Simulation summary

[r2SCAN] Sc3MoN4 (P2/c), Ni at an interstitial site: ΔV on adding one Ni atom = 19.1 Å^3, M_tot(host cell + one Ni atom) − M_tot(host cell) = 0.00 μB
[r2SCAN+U] BaDyFe4O7 (P1), interstitial Ni (remark: 4f moments left out): ΔV on adding one Ni atom = 14.5 Å^3, M_tot(host cell + one Ni atom) − M_tot(host cell) = -2 μB
[r2SCAN] gamma-Ni31Si12, Ni self-interstitial: ΔV on adding one Ni atom = 11.2 Å^3, M_tot(host cell + one Ni atom) − M_tot(host cell) = 0.00 μB
[r2SCAN] orthorhombic triiron boride, Ni at an interstitial site (remark: with one B atom pushed out of its site): ΔV on adding one Ni atom = 15.9 Å^3
[r2SCAN+U] BaLa8CoSi6O26 (P3), Ni at an interstitial site: ΔV on adding one Ni atom = 20.3 Å^3, M_tot(host cell + one Ni atom) − M_tot(host cell) = 0.00 μB